an adlayer of (CH3)3CN on Mo(111), 1.55 nm² cell / r2SCAN+rVV10//rev-vdW-DF2 (remark: not checked against measurements; a forced packing, past saturation) / adsorbate formation energy, averaged over all adsorbates at 5.8/nm², with respect to CH4(g), NH3(g) and H2(g): 3.65 eV
NiSi (Pnma), free-standing 0.77 nm thick (100) film, 12 atomic layers, both faces Si-terminated and cut 0.87 Å above the next Ni layer, with 5.4 Cl atoms/nm² adsorbed in an ordered layer on the top face, 300 K, current along [010], by projection on atomic spheres / r²SCAN / ballistic conductance projected onto layer 6 from the top (Ni), normalised to the total: 13.0 % / ballistic conductance projected onto layer 7 from the top (Ni), normalised to the total: 9.6 % / ballistic conductance projected onto layer 8 from the top (Si), normalised to the total: 2.6 % / ballistic conductance projected onto layer 9 from the top (Si), normalised to the total: 3.2 % / ballistic conductance projected onto layer 10 from the top (Ni), normalised to the total: 14.4 % / ballistic conductance projected onto layer 11 from the top (Ni), normalised to the total: 17.2 %
InGaZnO4 in a low-density amorphous state at 5.24 g/cm³, Zn atom (bonded to 4 O; 3.59 Å from the defect) at an O vacancy holding one H (charge +1; as H on metal; the missing O was bonded to 1 In, 1 Ga and 1 Zn; nearest metals In at 2.1 Å, Zn at 2.4 Å, Ga at 3.3 Å, In at 3.5 Å and Zn at 3.7 Å) / r²SCAN (remark: such values missed their lab check; a learned potential made the glass; includes a lasting rearrangement of the glass) / ⁶⁷Zn NQCC (C_Q): -31.1 MHz / EFG asymmetry parameter η: 0.64
oxygen vacancy defect in an amorphous Al2O3 capacitor with top and bottom Mo(110) electrodes, in a-Al2O3, 3.3 Å from the outermost atomic plane of the electrode at interface 2, coordinated by 3 Al, 8.9×10¹³ cm⁻² / GGA-PBEsol (remark: one site in one model; includes a wider rearrangement of the stack; not checked against measurements) / defect formation energy at the electrode Fermi level, referenced to O2 molecules: 5.53 eV / O scavenging energy, site to electrode interstitial (negative if favorable): 4.74 eV / ΔE(O: this site → nearer interface), negative if favorable: 1.71 eV
the gas-phase dissociation MoO2F2⁻ → MoOF2 + O⁻ / ωB97M-V//ωB97X-D3(BJ) (remark: not checked against measurements; unsure, as CCSD(T) disagrees) / fragmentation energy at 0 K: 6.79 eV
clean m-HfO2(-111), N atom (bonded to 2 C, and to Hf of the surface) of intact adsorbed pyridine, coverage 0.76 × 10¹⁴ cm⁻² / PBEsol ΔSCF on r2SCAN+rVV10 geometries (remark: not checked against measurements) / core-level N 1s binding-energy shift (relative to N bonded to 2 C in gaseous pyridine): 0.67 eV
B–F bond-breaking reaction between [BF3-F]⁻ and OH⁻ in aqueous medium, direct mechanism with no adduct intermediate, 3 additional explicit waters, etchant concentration 1 mol/L / LC-ωPBE-D3(BJ)/SMD//B3LYP-D4 (remark: this method missed its lab check; continuum solvation is poor at so high a charge) / G_rel of the reactant complex (RC) at 25 °C, with the infinitely separated reactants set to zero: 41.2 kJ/mol / free energy of activation (ΔG‡) measured from the separate reactants for B-F bond rupture accompanied by B-O bond formation and hydrogen transfer at 25 °C: 204.8 kJ/mol / Gibbs free energy of the product complex relative to the separated reactants at 25 °C: -5.6 kJ/mol
aqueous equilibrium HP2O7³⁻ ⇌ P2O7⁴⁻ + H⁺, ligand, in any protonation state: pyrophosphate / PBE0-D3(BJ)/SMD//B3LYP-D4 with 12 explicit outer waters (remark: the method's mean absolute error on like measurements is 1.6 log units) / pKa value at 25 °C: 8.7
adsorbate-free wurtzite-type ZnO(10-10), N atom (in C2H6N; bonded to 2 C, and to 2 Zn of the surface; one of 2 alike) of the adsorbed product of the step Hf(NMe2)3* → Hf(NMe2)2* + NMe2* (earlier: Hf(NMe2)4 dissociates at its bond to NMe2), coverage 0.75 × 10¹⁴ cm⁻² / PBEsol ΔSCF on r2SCAN+rVV10 geometries (remark: its lab check passed, but had no case like this; the product may have lower forms) / N 1s BE (vs. E_vac of the adsorbate-free surface, one-point calibration to experiment): 403.71 eV
ruthenium aluminide (Pm-3m, No. 221), isolated 2.95 nm thick (110) slab, thickness: 14 atomic layers, top-side adsorbate: ordered H at 7.9 atoms/nm², temperature: 300 K, transport direction: [1-10] / r²SCAN (remark: not checked against measurements; a slightly lower magnetic state may exist) / ballistic conductance per unit width for a Fermi level shift of -0.2 eV: 37.5 G₀/nm / ballistic conductance per unit width for a Fermi level shift of -0.1 eV: 35.1 G₀/nm / ballistic conductance per unit width for a Fermi level shift of +0.1 eV: 30.1 G₀/nm / ballistic conductance per unit width for a Fermi level shift of +0.2 eV: 26.8 G₀/nm
gallium arsenide (F-43m, No. 216), Sc substituting for Ga at an intrinsic stacking fault (ISF) on (111), q = 0, with respect to the same defect in the bulk / r2SCAN (VASP) (remark: not checked against measurements) / site energy ΔE in a hexagonal (h) stacking environment, 0.4 Å from the centre of the planar defect towards the cation-terminated face: -0.123 eV / relative defect energy ΔE at a hexagonal (h) site 2.9 Å from the fault mid-plane towards the anion-polar face: -0.066 eV / relative energy of the site with local cubic stacking 3.7 Å from the fault midplane on the cation-face side: -0.065 eV / relative energy of the site with local cubic stacking 10.2 Å from the fault midplane on the cation-face side: -0.001 eV
bare C54-TiSi2(001) versus amorphous HfO2 with 6.7 OH per nm², initial uptake of tetrakis(dimethylamido)hafnium after the inhibitor butylphosphonic acid (100 Pa; a layer with a one-molecule gap in each cell wherever it stays), precursor at 10 Pa / transition-state theory on optB88-vdW//r2SCAN+rVV10 (no better than guessing on published processes) (remark: r2SCAN+rVV10 missed its lab check on sticking probabilities; first steps on ideal surfaces, not a film's selectivity; one patch of a glass that a learned potential made; the slab has a lower form; this approach missed its lab check on selectivity; uptake on HfO2 may be too high; uptake on TiSi2(001) is rough) / log₁₀(r(TiSi2(001))/r(HfO2)), T = 150 °C: -2.5 / log₁₀(r(TiSi2(001))/r(HfO2)), T = 250 °C: -3.8
P in place of one Al atom in the top plane of the Al/Rh-terminated RhAl(110) surface / rev-vdW-DF2 / z(P) − z(top atoms of clean surface): -0.05 angstrom / distance of P from the ideal lattice position: 0.05 angstrom / distance from the phosphorus atom to its nearest rhodium neighbor: 2.49 angstrom / distance from the phosphorus atom to its nearest aluminum neighbor: 3.02 angstrom / P Bader charge: -0.19 e / maximal displacement magnitude among host atoms: 0.10 angstrom
α-cristobalite SiO2(101) with 4.9 single silanols per nm², C atom (in a molecule with no bond to the surface; bonded to 2 O and C) of intact adsorbed acetic acid, coverage 0.61 per nm² / r2SCAN ΔSCF on r2SCAN+rVV10 geometries (remark: not checked against measurements; less sure, as electrons probably drifted into a level that the hole pulls down) / C 1s binding energy shift relative to C bonded to 2 O and C in gas-phase AcOH: 0.07 eV / relaxation contribution to the C 1s chemical shift, referenced to carbon bonded to 2 O and one C in the free AcOH molecule: -0.97 eV
breakdown of Al(C2H5)2Br already adsorbed on Al/Sc-terminated Al3Sc(111) into Al(C2H5)Br* and C2H5* / optB88-vdW//rev-vdW-DF2 (remark: this method puts whole depositions too far uphill) / reaction energy with each species adsorbed separately: -0.01 eV
Ta5P3 (Pnma) / RPBE//rev-vdW-DF2 (remark: not checked against measurements) / formation energy from the elements (from solid Ta and black phosphorus): -0.76 eV per atom
freestanding (010)-oriented ZrO2 thin film 6 cation layers thick, cut from the ferroelectric orthorhombic Pca2_1 phase, P ∥ c, 2 HF(ads) per face, 27 Å² cell / LDA on r2SCAN+rVV10 geometries (remark: not checked against measurements) / γ_surf (mean of both faces, relative to the crystal and free HF at 0 K): -1.00 J/m2 / excess energy over the bulk monoclinic (P21/c) polymorph and free HF molecules at 0 K: -239.2 meV per cation / ΔE_bulk of the parent phase relative to the m-phase (P21/c): 40.1 meV per cation / energy of adsorption on the initially bare film, per HF (negative when energetically favoured): -2.452 eV
reaction Fe(PF3)(g) → Fe(g) + PF3(g) / r2SCAN-D4//ωB97X-D3(BJ) (remark: not checked against measurements; a ground state's spin is unsure) / bond dissociation energy at 0 K: 0.79 eV
gas-phase reaction SnCl4(NHMe2) → SnCl4 + HNMe2 / ωB97M(2)//PBE0-D3(BJ) (remark: not checked against measurements) / bond dissociation enthalpy at 298 K: 82.4 kJ/mol
HF-aided reaction of Si(OH)3-NHSiH3 (SiN cluster model) with liquid water to break the Si-N bond, 3 extra explicit H2O, [etchant] = 1 M, associative pathway / LC-ωPBE-D3(BJ)/SMD//B3LYP-D4 (remark: this method missed its lab check; ωB97M-V's Si-N barriers are far below those from measured etch rates) / effective activation Gibbs energy at 25 °C (maximum rise above the lowest preceding minimum, reactants and off-path minima included): 57.0 kJ/mol / log10 of the reaction rate per bond in 1/s from the Eyring equation at 25 °C with 1 M etchant: 2.8
perovskite SrTiO3 with 1 In for Ti and 1 Nb for Ti in 4 formula units, lowest arrangement found, stress-free, space group P1, pseudocubic axes a ≤ b ≤ c / r2SCAN+rVV10 (remark: this method missed its lab check; functionals disagree on how polar it is; the cell is polar, so this may be a frozen ferroelectric's response; omits the quantum motion that keeps real SrTiO3 non-polar) / ω_soft (E ∥ a): 120 cm-1 / soft phonon frequency for polarization along b: 32 cm-1 / c-axis soft-mode frequency: 60 cm-1 / soft-mode fraction of the ionic dielectric constant along a: 0.24 / fractional soft-mode contribution to ε_ion along b: 0.11 / fraction of the c-axis ionic permittivity due to the soft mode: 0.35
alpha-pentatantalum trisilicide (I4/mcm, No. 140), at the r2SCAN equilibrium geometry / GGA-PBEsol / Sharvin conductance per unit area through the (001) plane: 0.455 ×10¹⁵ S/m² / Sharvin conductance per unit area through the (100) plane: 0.417 ×10¹⁵ S/m² / Sharvin conductance per unit area through the (110) plane: 0.424 ×10¹⁵ S/m² / Sharvin conductance per unit area through the (101) plane: 0.432 ×10¹⁵ S/m² / Sharvin conductance per unit area through the (111) plane: 0.434 ×10¹⁵ S/m²
aqueous cleavage of the Si-O bond of Si(OH)2-O in the ring Si(OH)2O(SiH2O)3 (a cluster model of SiO2) by acid hydrolysis with H3O⁺, 3 extra explicit H2O, [etchant] = 1 M, associative pathway / ωB97M-V/C-PCM//B3LYP-D4 (remark: this method missed its lab check; probably too high, as the hydronium must stay beside the bond) / maximum Gibbs energy rise from the reactants or any minimum to a later transition state at 25 °C: 97.5 kJ/mol / log10 of the reaction rate per bond in 1/s from the Eyring equation at 25 °C with 1 M etchant: -4.3
a-InGaZnO (In:Ga:Zn = 2:1:1), In atom (with a share of the trapped electrons; neighbours O at 2.05, 2.13, 2.23 and 2.33 Å; nearest metal In at 2.72 Å; 5.37 Å from the defect) at interstitial H (charge -1; as a hydroxyl; nearest metals Zn at 2.5 Å, Zn at 2.6 Å, Ga at 2.7 Å, In at 2.8 Å and Ga at 3.0 Å) / HSE06 ΔSCF on r2SCAN geometries (remark: not checked against measurements; a learned potential made the glass; the structure isn't a minimum in HSE06; metals trap two of the electrons, and in HSE06 such forms are almost never as stable as charge +1; includes a lasting rearrangement of the glass; without the cell's charged background, about 0.2 eV higher per unit of positive charge) / In 3d chemical shift in binding energy, referenced to the average of all In sites in the defect-free film: -0.25 eV
gaseous TaH2Cl3, name: trichlorodihydridotantalum / ωB97X-D3(BJ) / Hirshfeld charge of the tantalum atom: 0.56 e / Hirshfeld atomic charge of each H: -0.10 e / lowest Hirshfeld (stockholder) charge at any one chlorine centre: -0.13 e / highest Hirshfeld charge on any Cl atom: -0.11 e
a-InGaZnO (In:Ga:Zn = 1:3:2), O atom (bonded to 2 In and 1 Ga; 3.00 Å from the defect) at an O vacancy holding two H (charge +2; as one H on metal and a hydroxyl; the missing O was bonded to 2 In and 1 Ga; nearest metals Ga at 1.9 Å, In at 2.1 Å, In at 2.2 Å, Ga at 3.2 Å and Ga at 3.2 Å) / r²SCAN (remark: such values missed their lab check; a learned potential made the glass) / NQCC C_Q for ¹⁷O: 5.70 MHz / EFG asymmetry parameter η: 0.81
O vacancy in amorphous In–Ga–Zn–O with a cation ratio In:Ga:Zn of 5:1:3, averaged over O sites with 3 In + 1 Zn neighbours / r²SCAN (remark: a learned potential made the glass; not checked against measurements) / energy referenced to the average over O sites, charge +2: -0.07 eV
elementary step *CH3O → *HCHO + *H on the Si/Ti-terminated (131) facet of TiSi2 (C54 structure, a < b < c) / rev-vdW-DF2 (remark: not checked against measurements) / reaction energy with each species adsorbed separately: 0.45 eV
Si(111):H, reaction BH3(g) + H* → BH2* + H2(g) (exchange with a surface group; the two bonds swap partners) at a surface Si atom, 1.15 nm² surface cell / ωB97M-V//r2SCAN+rVV10 (remark: not checked against measurements; a higher saddle may lie on the way; no saddle was found) / activation energy from the adsorbed state: 0.78 eV
H_i near the a-HfO2/a-SiO2 interface, site in a-SiO2 at 0.7 Å from interface no. 2, bound to 1 O in the +1 state and to 1 Hf in the -1 state / r²SCAN (remark: one site in one model; a metastable level in HSE06; the H stays a proton, with its electrons on the stack's own atoms; its depth differs with its charge; the same calculation in HSE06 missed its lab check) / +1/0 CTL referenced to the VBM of amorphous HfO2: 4.42 eV / 0/-1 CTL referenced to the VBM of amorphous HfO2: 1.43 eV
Rb + Sb system (two neutral atoms in free space), lowest-energy electronic state found / scalar-relativistic r2SCAN / gap from the lowest to the next electron configuration found with the atoms 0.35 Å apart: 0.85 eV / gap from the lowest to the next electron configuration found with the atoms 0.4 Å apart: 0.60 eV / gap from the lowest to the next electron configuration found with the atoms 0.5 Å apart: 0.67 eV / gap from the lowest to the next electron configuration found with the atoms 0.7 Å apart: 0.17 eV / gap from the lowest to the next electron configuration found with the atoms 0.8 Å apart: 0.87 eV / gap from the lowest to the next electron configuration found with the atoms 2.2 Å apart: 0.61 eV
a-InGaZnO (In:Ga:Zn = 2:1:3), O atom (bonded to 2 In and 1 Ga; 3.10 Å from the defect) at an O vacancy (charge 0; the missing O was bonded to 2 In, 1 Ga and 1 Zn; nearest metals In at 1.9 Å, In at 2.2 Å, Ga at 2.4 Å, Zn at 3.0 Å and Zn at 3.4 Å) / LAK on r2SCAN geometries (remark: such values missed their lab check; a learned potential made the glass; includes a lasting rearrangement of the glass) / NQCC C_Q for ¹⁷O: 4.60 MHz